Simulation summary

- CrPO<sub>5</sub> (space group P4/n): r2SCAN+rVV10 formation energy -2.15 eV atom⁻¹